| Compound | Symmetry | System | Method | Remark | Result |
|---|---|---|---|---|---|
| LuTaO$_{4}$ | P2/c, no. 13 | - | HSE06@PBE | - | calculated minimum direct band gap 6.394 eV |
| Sc$_{2}$Zn$_{3}$Sb$_{4}$ | P-43m, no. 215 | at 1 GPa | DFT (PBEsol) | - | atomic volume 28 Å3/atom |
| Co$_{2}$Pt$_{2}$SiGe | P3m1, no. 156 | - | PET-OMat-S (machine-learned potential) | - | atomic volume 14 Å3/atom |
| WO$_{2}$ | - | two-dimensional structure | DFT (PBE) | - | softest optical mode frequency at q = 0 (negative if unstable) 472.4 cm-1 |
| LiBSe$_{2}$ | P3m1, no. 156 | - | AM05 | doubtful: the gap is so narrow that the bands may be crossed or inverted | calculated band gap 0.1 eV |
| ordered Si$_{0.125}$Ge$_{0.875}$ | P3m1, no. 156 | -3% uniaxial strain along [0001] | DFT-LDA | - | applied uniaxial stress (σ > 0 for tension) -4.706 GPa |
| ordered Zr$_{0.25}$Ti$_{0.75}$N | R-3m, no. 166 | +3% biaxial strain in the (0001) plane | DFT (PBE) | - | a 3.161 Å; lattice parameter c 29.42 Å; ρ 5.692 g/cm^3; mean NN distance 2.187 Å; shortest Ti–neighbor distance in the first coordination shell 2.173 Å; maximum first-shell bond length around titanium 2.181 Å |
| InAl$_{2}$GaS$_{6}$ | R3, no. 146 | +2.4% biaxial strain in the (11-20) plane | revPBE | - | hole eff. mass (directional harmonic avg.) 0.629 m₀ |
| NbMo$_{3}$N$_{4}$ | C2/m, no. 12 | -1% biaxial strain in the (010) plane | DFT (PBE) | - | a 12.37 Å; unit-cell edge length b 2.900 Å; lattice parameter c 9.878 Å; ρ 8.935 g/cm^3; mean NN distance 2.166 Å; shortest Mo–neighbor distance in the first coordination shell 2.159 Å |
| 15R-SiC | R3m, no. 160 | - | DFT (PBEsol) | - | D(E) averaged from about 0.2 eV below to about 0.2 eV above E$_{F}$ 0.108 states/eV per atom |
| triclinic InGaAl₂S₅O | P1 | - | HSE06 hybrid DFT | - | calculated band gap 2.5 eV |
| WMoCuAl5 | P4/mmm | - | DFT-LDA | doubtful | D(E) averaged from about 0.2 eV below to about 0.2 eV above E$_{F}$ 0.119 states/eV per atom |